Calculated properties

Compound & Space group & Case & Method & Calculated E$_{g}$ [eV] \\
\hline
TiWCN & P3m1 & -3% uniaxial strain along [0001], other dimensions held & PBE & 0.00 \\
B$_{6}$P$_{5}$N & Cm & under +1.5% shear between [100] and [010] & r2SCAN & 1.42 \\
ZrTe2 & P-3m1 & -1% biaxial strain in the (0001) plane & r2SCAN+rVV10 & 0.00 \\
Pt$_{3}$PdSi$_{4}$ & Pm & +1.5% [100] uniaxial strain & PBEsol & 0.00 \\
alpha-ZrNBr & - & - & HSE06@PBE & 3.12 \\
ordered PdGe$_{0.5}$Si$_{0.5}$ & Pmc2$_{1}$ & under +1.8% shear between [001] and [100] & rSCAN & 0.00 \\
Ga$_{4}$Al$_{2}$P$_{3}$N$_{3}$ & Pm & - & PBE & 0.00 \\
TiBr$_{4}$ & C2/c & (001) in-plane biaxial strain of -2.4% & rSCAN & 1.83 \\